Simulation summary

With r2SCAN meta-GGA, we obtain for double perovskite Ba2ScTaO6 a calculated density of 7.09 g cm⁻³, an energy relative to competing phases of -103 meV/atom and an energy of cohesion of 6.81 eV atom⁻¹. Calculations on CaN (C2/m) with r²SCAN+rVV10 yield a calculated density of 2.59 g cm⁻³, an energy relative to competing phases of -13 meV/atom and an energy of cohesion of 4.41 eV atom⁻¹. With r²SCAN+rVV10, we obtain for CoTiTe (F-43m) a calculated density of 7.73 g cm⁻³, an energy of cohesion of 4.51 eV atom⁻¹ and an electronic DOS g(EF) of 1.15 per eV per atom. With r2SCAN meta-GGA, we obtain for NpPd2Ge2 (I4/mmm) a calculated density of 10.55 g cm⁻³, an energy relative to competing phases of -19 meV/atom, an energy of cohesion of 4.78 eV atom⁻¹ and an electronic DOS g(EF) of 0.52 per eV per atom. With r²SCAN+rVV10, we obtain for KH3F4 (R-3c) a calculated density of 2.21 g cm⁻³, an energy relative to competing phases of -5 meV/atom and an energy of cohesion of 3.55 eV atom⁻¹. With r²SCAN+D4, we obtain for Bi3O3SBr (Pmn2_1) a calculated density of 8.56 g cm⁻³ and an energy relative to competing phases of 2 meV/atom. With r2SCAN meta-GGA, we obtain for ReSiB2P3 (P6_3mc) a calculated density of 5.77 g cm⁻³, an energy relative to competing phases of 90 meV/atom and an energy of cohesion of 5.34 eV atom⁻¹. With DFT (PBEsol), we obtain for NaAcS2 (I4_1/amd) a calculated density of 4.83 g cm⁻³. With r2SCAN meta-GGA, we obtain for BaZrF6 (R-3) a calculated density of 4.78 g cm⁻³, an energy relative to competing phases of 37 meV/atom and an energy of cohesion of 5.76 eV atom⁻¹. Calculations on Li2PdF4 (P2_1/c) with r²SCAN+rVV10 yield a calculated density of 4.38 g cm⁻³, an energy relative to competing phases of 32 meV/atom and an energy of cohesion of 4.01 eV atom⁻¹. Calculations on Cs2NaErCl6 (Fm-3m) with r²SCAN+rVV10 yield a calculated density of 3.75 g cm⁻³ and an energy relative to competing phases of -31 meV/atom. With DFT (PBE), we obtain for LiHfGe (P4/nmm) a calculated density of 8.27 g cm⁻³, an energy of cohesion of 4.45 eV atom⁻¹ and an electronic DOS g(EF) of 0.43 per eV per atom. Calculations on NaYF4 (P4/mmm) with r2SCAN meta-GGA yield a calculated density of 4.00 g cm⁻³ and an energy of cohesion of 5.43 eV atom⁻¹. Measurements on NaYF4 (β, fluorite structure, Fm-3m) find a density of 3.87 g/cm³ (298 K). With r2SCAN meta-GGA, we obtain for Tl3ZnF5 (P1) a calculated density of 7.60 g cm⁻³ and an energy of cohesion of 3.45 eV atom⁻¹. Calculations on KTlO (C2/m) with r²SCAN+rVV10 yield a calculated density of 6.33 g cm⁻³, an energy relative to competing phases of -95 meV/atom and an energy of cohesion of 3.17 eV atom⁻¹. With DFT (PBEsol), we obtain for CaSbO2I (Cmcm) a calculated density of 5.36 g cm⁻³. With r2SCAN meta-GGA, we obtain for ThNiGe (P63/mmc) a calculated density of 10.05 g cm⁻³, an energy relative to competing phases of -57 meV/atom, an energy of cohesion of 5.63 eV atom⁻¹ and an electronic DOS g(EF) of 0.40 per eV per atom. With r²SCAN+rVV10, we obtain for InBr (Cmcm) a calculated density of 5.20 g cm⁻³, an energy relative to competing phases of -19 meV/atom and an energy of cohesion of 2.81 eV atom⁻¹. As measured, InBr (Cmcm) has a density of 4.96 g/cm³ (orthorhombic, 298 K). With r2SCAN meta-GGA, we obtain for Ta2Be (I4/mcm) a calculated density of 13.92 g cm⁻³, an energy relative to competing phases of -18 meV/atom, an energy of cohesion of 6.76 eV atom⁻¹ and an electronic DOS g(EF) of 0.58 per eV per atom. With r2SCAN meta-GGA, we obtain for NaSrAlTeO6 (I-4) a calculated density of 5.42 g cm⁻³ and an energy of cohesion of 4.87 eV atom⁻¹. With r²SCAN+rVV10, we obtain for Na2PbF6 (R-3) a calculated density of 4.70 g cm⁻³ and an energy of cohesion of 3.72 eV atom⁻¹. Calculations on Rb2RaH4 (I-42d) with r2SCAN meta-GGA yield a calculated density of 4.22 g cm⁻³, an energy relative to competing phases of 21 meV/atom and an energy of cohesion of 2.11 eV atom⁻¹. With r2SCAN meta-GGA, we obtain for Sr3AlP3 (Pnma) a calculated density of 3.44 g cm⁻³ and an energy of cohesion of 3.97 eV atom⁻¹. With r²SCAN+rVV10, we obtain for Be2GeSe4 (I-4) a calculated density of 4.74 g cm⁻³ and an energy of cohesion of 3.87 eV atom⁻¹.